DFT results

1. interstitial H in amorphous InGaZnO4, mean over sites, Fermi level at the conduction band minimum, against ½H2: DD-PBE0 (remark: a learned potential made the glass; not checked against measurements) E_f (q = +1) -0.30 eV, formation energy in charge state -1 (hydride configurations only for charge -1) 0.69 eV
2. the reaction W(C6H6)* → W(cyclo[CCHCHCHCHCH])* + H* on Si-terminated tetragonal WSi2(112): harmonic transition-state theory on RPBE//rev-vdW-DF2 200 °C forward rate constant, log10(k/s⁻¹) -4.4, 300 °C forward rate constant, log10(k/s⁻¹) -1.4, 400 °C forward rate constant, log10(k/s⁻¹) 0.8, log10 of the site-normalized backward rate constant in s⁻¹ at unit coverages, 300 °C -3.9
3. pristine Cu(111) compared to a-HfO2 with a surface OH density of 6.7 per nm², initial uptake of dichlorobis(cyclopentadienyl)hafnium with no inhibitor, precursor supplied at 10 Pa: transition-state theory on r2SCAN+rVV10 (no better than guessing on published processes) (remark: this method missed its lab check on sticking probabilities; first steps on ideal surfaces, not a film's selectivity; one patch of a glass that a learned potential made; the limits are for a further step that takes 1 s or no time; this approach missed its lab check on selectivity; uptake on Cu(111) may be too high) lower limit of log10 of the uptake-rate ratio Cu(111)/HfO2 at 150 °C -3.1, lower limit of log10 of the uptake-rate ratio Cu(111)/HfO2 at 250 °C -5.2, lower limit of log10 of the uptake-rate ratio Cu(111)/HfO2 at 350 °C -4.9, upper limit of log10 of the uptake rate on Cu(111) over that on HfO2 at 150 °C 0.0, upper limit of log10 of the uptake rate on Cu(111) over that on HfO2 at 250 °C 0.1, upper limit of log10 of the uptake rate on Cu(111) over that on HfO2 at 350 °C 0.2
4. interstitial H in amorphous In-Ga-Zn oxide (In:Ga:Zn = 1:1:2), mean over sites: DFT (r2SCAN) (remark: a learned potential made the glass; not checked against measurements; in r2SCAN it would probably ionise first at some sites) lowest Em for one H jump from metal to metal, charge -1 0.77 eV